crystal, symmetry, method, ΔE_f [eV atom⁻¹]
GeTb5Te4, "C2/m, no. 12", r²SCAN+rVV10, -1.56
MoW4, "I4/m, no. 87", r²SCAN, 0.00
silicon(II) sulfide (SiS), "Cmc21, no. 36", r²SCAN+D4, -0.49
Ir5Ta, "P4/mmm, no. 123", r²SCAN+rVV10, -0.45
Bi2O2S3Sr2, "C2/m, no. 12", r²SCAN+rVV10, -1.75
CsHgIn6, "P4/mmm, no. 123", r²SCAN, -0.18
Pt3Se2, "R32, no. 155", r²SCAN, -0.10
Al3La4O10, "I4/mmm, no. 139", r²SCAN, -3.52
Ga4O9V2, "P-3c1, no. 165", r²SCAN, -2.23
Cu3O4Ti, "P2/m, no. 10", r²SCAN+U, -1.62
MnPd5, "P-62m, no. 189", r²SCAN, -0.23
Bi3Ca7O2, "Cmmm, no. 65", vdW-DF-cx, -1.60